Simulation summary

Zr3Pd4Bi2Sb2 (space group I-42m) was studied in r2SCAN shifted to the HSE06 gap, where its refractive index in the long-wavelength limit equals 4.22, its high-frequency dielectric constant equals 17.8, its refractive index n (λ = 589 nm) equals 5.13, its long-wavelength birefringence equals 0.036, its birefringence at a wavelength of 589 nm equals 0.555 and its threshold energy for direct absorption of 1 per micrometer equals 1.42 eV.